amorphous InGaZnO4 with 6.9 OH per nm², band of the antisymmetric C-H stretch of CH3 bonded to C (4 modes per cell) at the reacting site before the step O-H* + O-SiH2(NEt2)* → (O)2SiH2* + HNEt2 (earlier: SiH2(NEt2)2 binds at O-H and loses NEt2 as HNEt2), 1.2 nm² cell
functional: rev-vdW-DF2
remark: not checked against measurements; one small patch, and a learned potential made the glass
out-of-plane IR intensity per cell: 37 km/mol

gaseous CF2=CFCH=CH2, name: 1,1,2-trifluoro-1,3-butadiene
functional: G0W0@ωB97X-D3(BJ)//ωB97X-D3(BJ)
IE of occupied level 1, numbered from the top with degenerate levels merged: 9.3 eV
IE of occupied level 2, numbered from the top with degenerate levels merged: 11.9 eV
IE of occupied level 3, numbered from the top with degenerate levels merged: 13.7 eV
IE of occupied level 4, numbered from the top with degenerate levels merged: 14.8 eV
IE of occupied level 5, numbered from the top with degenerate levels merged: 15.5 eV
IE of occupied level 6, numbered from the top with degenerate levels merged: 16.1 eV

an O vacancy holding one H in amorphous In-Sn-Zn oxide (In:Sn:Zn = 4:1:1), Fermi level at the conduction band minimum, against ½O2 and ½H2
functional: HSE06
remark: a learned potential made the glass; not checked against measurements; some of its traps are shallow in r2SCAN, and may ionise in a larger cell; at some sites another trap is over 1 eV lower
site-to-site variation (standard deviation) of ΔHf for the defect with charge -1: 0.69 eV

the gas-phase dissociative electron attachment e⁻ + Y(tBu)Cl2 → YCl2 + tBu⁻
functional: CCSD(T)//ωB97X-D3(BJ)
remark: not checked against measurements
thermochemical onset at 0 K: 2.61 eV

pristine α-Al₂O₃(0001), band of the rock of CH3 bonded to N (the 3rd highest in wavenumber of 4 such; one mode per cell) at the reacting site after the step SiMe2(NMe2)2 → SiMe2(NMe2)* + NMe2*, 1.4 nm² surface cell
functional: PBEsol
remark: not checked against measurements; other bonds also changed, which the equation doesn't show; the product may have lower forms; rough, from few k-points
per-cell infrared absorption intensity summed over x and y in the surface plane: 2.3 km/mol

cubic Y2O3 [Ia-3], Al on Y's site next to Zr on Y's site, charge 0, spin 1/2, on the Y site with 6 O at a mean 2.28 Å and the Y site with 6 O at a mean 2.28 Å, about C1 symmetry, nucleus: Y with 6 O at 2.22 to 2.46 Å, 3.79 Å from the atom with the most spin
functional: HSE06
remark: hardly checked against measurements for such a metal; the orbital term is left out, and may be large; the isotropic part lacks core polarization
isotropic part of the ⁸⁹Y hyperfine tensor: -44.4 MHz
axial component b of the ⁸⁹Y hyperfine tensor (where A∥ = a + 2b): -4.24 MHz

Zr solute at the Σ5(310)[001] STGB in fcc Rh, Rh substitutional site, 0.6 Å off the boundary plane, 1 solute/0.91 nm²
functional: r2SCAN
remark: this method missed its lab check
E_seg relative to a substitutional site in bulk Rh (negative if bound): 0.10 eV

hydroxylated monoclinic HfO₂(-111), with 2.3 terminal OH, 2.3 bridging OH and 2.3 H₂O per nm², reaction O-H* + WF6 → O-WF5* + HF (first ligand exchange), cell area 1.31 nm²
functional: HSE06-D3(BJ)//r2SCAN+rVV10
remark: r2SCAN+rVV10 missed its lab check on barriers; a higher saddle may lie on the way; other bonds change too
overall activation energy (maximum energy increase from any state to any later state, including desorption): 1.21 eV

gallium(III) nitride, lithium–arsenic defect pair (Li_Ga–As_N), charge +1, spin 1/2, about C1 symmetry, nucleus: N with 3 Ga at 1.89 to 1.91 Å and 1 Li at 1.93 Å, 2.84 Å from the atom with the most spin
functional: HSE06
remark: a lower, rearranged state exists
site-projected net spin of p character (PAW sphere): 0.067 electrons

amorphous multicomponent oxide with In, Ga and Zn cations in a mole ratio of 1:2:1, O atom (bonded to 2 In and 1 Zn; 2.94 Å from the defect) at an O vacancy holding two H (charge 0; as two H on metals; the missing O was bonded to 2 In, 1 Ga and 1 Zn; nearest metals Zn at 2.1 Å, In at 2.2 Å, Ga at 2.3 Å, In at 2.4 Å and In at 3.3 Å)
functional: HSE06 on r2SCAN geometries
remark: such values missed their lab check; a learned potential made the glass
¹⁷O quadrupolar coupling constant C_Q: 4.97 MHz

shorted HfO₂-based FeCAP (Pca21 phase, (001) orientation) with MoSi₂(001) electrodes terminated by silicon, 8 cation planes thick, tetragonal MoSi2 strained to fit the film, abrupt single-domain model, polarization counted from cubic fluorite, polarized from bottom to top, with one O moved from the film's outermost layer into the electrode at the bottom interface, one per 52 Å², neutral cell
functional: r2SCAN+rVV10
remark: not checked against measurements
excess Bader electron count due to the defect, summed over the bottom electrode's own atoms: -0.39
defect-to-top-electrode electron transfer (Bader, electrode atoms only): 0.08
moved-O Bader charge: -1.57 e
penetration depth of the moved O into the electrode, measured from its first metal plane: 2.19 Å

uncovered GaAs (110) crystal face, etch step *AsH2 + *AsH → *As + AsH3(g) (AsH3 forming from AsH2 and a neighbouring AsH; once the site has reacted with 3 HBr), cell area 1.35 nm²
functional: r2SCAN+rVV10
remark: not checked against measurements; a better way to the gas may need less; the product's form varies between like surfaces
desorption energy E_des of the volatile product: 1.03 eV

Si2N2O, recoiling N atom, sinoite structure, axes c < b < a, bonded to 3 Si, 200-atom cell at 0 K, kicked along [0.24 -0.08 -1], 35° from pointing at a bonded neighbour, on a line that passes 1.0 Å from the Si atom 1.4 Å ahead
functional: r2SCAN molecular dynamics
maximum kinetic energy of any atom other than the PKA at a recoil energy of 11.9 eV: 2.2 eV
maximum kinetic energy of any atom other than the PKA at a recoil energy of 14.3 eV: 2.5 eV
maximum kinetic energy of any atom other than the PKA at a recoil energy of 17.2 eV: 3.0 eV
maximum kinetic energy of any atom other than the PKA at a recoil energy of 18.8 eV: 3.2 eV
maximum kinetic energy of any atom other than the PKA at a recoil energy of 20.6 eV: 3.4 eV
maximum kinetic energy of any atom other than the PKA at a recoil energy of 22.6 eV: 3.7 eV

In-Zn-O in the amorphous phase (In:Zn at. ratio 1:1), In atom (with a share of the trapped electrons; neighbours O at 2.13, 2.14, 2.19 and 2.33 Å; nearest metal In at 2.92 Å; 2.01 Å from the defect) at an O vacancy (charge 0; the missing O was bonded to 4 In; nearest metals In at 1.4 Å, In at 2.0 Å, In at 2.4 Å, In at 2.5 Å and Zn at 3.3 Å)
functional: r2SCAN
remark: not checked against measurements; a learned potential made the glass; with the core hole its sign may differ
ΔEB(In 1s, initial state) with respect to the pristine-film In average: 0.50 eV
initial-state In 1s core-level binding energy shift relative to the same atom in the defect-free structure: 0.37 eV

gas-phase protolysis Ru(dmpd)2 + HI → Ru(dmpd)I + Hdmpd, Hdmpd: 2,4-dimethyl-1,3-pentadiene, dmpd: 2,4-dimethylpentadienyl
functional: PBE0-D3(BJ)//ωB97X-D3(BJ)
remark: the same calculation in ωB97M-V missed its lab check on activation energies
TS enthalpy at 298 K relative to separated reactants (singlet pathway, step 1 of 2): -6.8 kJ mol⁻¹

elementary step MoI₄* → MoI₃* + I* on Mo₃Si(110) (Si termination) with CH₃ pre-adsorbed at 7.4 per nm², supercell area of 1.35 nm²
functional: r2SCAN+rVV10//rev-vdW-DF2
remark: the same calculation in rev-vdW-DF2 missed its lab check on clean surfaces' barriers; the layer has a lower arrangement that the search missed; the layer rearranges into a higher form than its reference, and a lower one may exist; only an estimate, as no saddle converged
activation barrier relative to the adsorbed reactant: 0.34 eV

monoclinic zirconium dioxide [No. 14], barium-on-zirconium substitution, net spin moment: 2 μB for charge +2, 1 μB for charge +1
functional: DD-r2SCAN
remark: the same atoms are lower as another defect; from an extrapolated curve; such barriers missed their lab check, and real ones can be far lower
classical electron capture barrier at charge +2 from the configuration coordinate diagram: 2.01 eV

diffusion of S along a Σ9 (114)[1-10] symmetrical tilt grain boundary in body-centred cubic Mo
functional: r2SCAN
remark: this method missed its lab check
solute segregation energy from the preferred site in bulk molybdenum (negative for binding): -2.85 eV

m-ZrO₂(-111) fluorinated to 18.0 F per nm², reaction ZrCl* + 3 F* → Zr vacancy + ZrF3Cl(g) at a top Zr atom (originally bonded to 6 F; already out on the surface, 6.4 Å from its lattice site), for a reconstructed variant of the surface, lateral cell area 1.33 nm²
functional: r2SCAN+rVV10
remark: not checked against measurements; the surface has many rebuilt forms, and lower ones may exist; the surface is metastable, as it has a lower form
energy to desorb the etch product: 2.50 eV

gaseous BeMe, name: methylberyllium
functional: binary-encounter-Bethe (BEB) theory on G0W0 levels//ωB97X-D3(BJ)
remark: not checked against measurements
total ionization cross section at an incident electron energy of 8 eV: 0.0106 Å²
total ionization cross section at an incident electron energy of 10 eV: 0.361 Å²
total ionization cross section at an incident electron energy of 12 eV: 0.712 Å²
total ionization cross section at an incident electron energy of 15 eV: 1.50 Å²
total ionization cross section at an incident electron energy of 20 eV: 2.90 Å²
total ionization cross section at an incident electron energy of 30 eV: 4.59 Å²

amorphous multicomponent oxide with In, Ga and Zn cations in a mole ratio of 1:4:1, O atom (bonded to 3 Ga; 3.16 Å from the defect) at interstitial H (charge -1; as H on metal; nearest metals Ga at 1.7 Å, Zn at 1.8 Å, Ga at 2.8 Å, Ga at 3.0 Å and Ga at 3.1 Å)
functional: r2SCAN
remark: not checked against measurements; a learned potential made the glass; usually not the lowest form at this charge; without the cell's charged background, about 0.2 eV higher per unit of positive charge; with the core hole its sign may differ
ΔEB(O 1s, initial state) with respect to the pristine-film O average: 0.22 eV
initial-state O 1s core-level binding energy shift relative to the same atom in the defect-free structure: 0.00 eV

a 5-atom Sn cluster on W(110), with half a layer of O in threefold hollows (2×1), unreacted with the surface
functional: PBEsol
remark: the same calculation in r2SCAN+rVV10 missed its lab check; the flat form isn't level
energy change on going from the flat-lying to the heaped or upright form: 0.75 eV

HCHO/Ir(111) with 1.9 EtCp nm⁻² preadsorbed, supercell area of 1.61 nm²
functional: rev-vdW-DF2
remark: this method missed its lab check on clean surfaces; an adsorbed state may be short-lived; the clean surface's cell may differ in width
E_ads − E_ads(clean surface), positive if weaker: 0.07 eV

reaction Ru(CH3)Cp(CO)2* → Ru(cyclo[CCHCHCHCH])(CH3)(CO)2* + H* on Ru(0001) precovered with 7.5 NH per nm², supercell area of 1.59 nm²
functional: optB88-vdW//rev-vdW-DF2
remark: the same calculation in rev-vdW-DF2 missed its lab check on clean surfaces' barriers; the layer has a lower arrangement that the search missed
activation barrier relative to the adsorbed reactant: 0.49 eV
energy of the activated complex relative to the reactant in the gas phase: -1.52 eV
ΔΔE_TS (covered − clean, each vs. gas phase): 0.81 eV